Mg5PtAu6 in Immm; r²SCAN; D(EF) 0.26 per eV per atom
CuZrY in Cmcm; r²SCAN; D(EF) 0.68 per eV per atom
Ta5Ir4Au in P4/mmm; r²SCAN; D(EF) 0.72 per eV per atom
Y2Zn17 in P63/mmc; r²SCAN; D(EF) 0.23 per eV per atom
GaAuMn in P-6m2; r²SCAN; D(EF) 0.33 per eV per atom
InZn2Mg5 in I4/mcm; r²SCAN; D(EF) 0.38 per eV per atom
Y4SnBi2 in I-42d; r2SCAN+rVV10; D(EF) 0.40 per eV per atom
SnIn2Sr8 in C2/m; r²SCAN; D(EF) 0.35 per eV per atom
Zn3Ir2Mg2 in C2/m; r²SCAN; D(EF) 0.26 per eV per atom
La8GeP3Te4 in R-3m; r2SCAN+rVV10; D(EF) 0.42 per eV per atom
PdYSi in Imm2; r²SCAN; D(EF) 0.35 per eV per atom
Zn2Ag4La in I4/mmm; r²SCAN; D(EF) 0.47 per eV per atom
Ba6O5F in C2/m; r²SCAN; D(EF) 0.19 per eV per atom
Au6Ca2Si3 in P-62m; r²SCAN; D(EF) 0.44 per eV per atom
Pt7Sr2BaB2 in R-3m; r²SCAN; D(EF) 0.21 per eV per atom
Sc7Bi in Fm-3m; r²SCAN; D(EF) 1.02 per eV per atom